Simulation summary

1. ScAg2Ga [P4/mmm, #123]: optB88-vdW energy of formation -0.22 eV/atom
2. NaZnSO4F [C2/c, #15]: BEEF-vdW energy of formation -1.82 eV/atom
3. TlCuHfSe3 [Cmcm]: PBEsol energy of formation -0.84 eV/atom
4. Nb3W5 [Pmm2, #25]: PET-OMAD-S (machine-learned potential) energy of formation 0.06 eV/atom
5. La4Au2Zn3Ag3 [Fmm2, #42]: r2SCAN+D3(BJ)-ATM energy of formation -0.50 eV/atom
6. NaLiMgTe2 [I-4m2, #119]: r2SCAN energy of formation -1.06 eV/atom
7. BSe [R-3m, #166]: HSE06+D3(BJ) (remark: doubtful: it includes the strain energy of another functional's geometry) energy of formation -0.24 eV/atom
8. NiAgTe [P4/nmm, #129]: HSE06 energy of formation -0.11 eV/atom
9. Cr2FeCoAl8 [I4/mmm, #139]: PBEsol (remark: not the ground state) energy of formation -0.22 eV/atom
10. K3AgBr3I [Cm]: HSE06 energy of formation -1.51 eV/atom
11. RbK2WS4 [I-42m, #121]: r2SCAN energy of formation -1.14 eV/atom
12. RuCd2 [P4/mmm, #123]: HSE06 energy of formation 0.22 eV/atom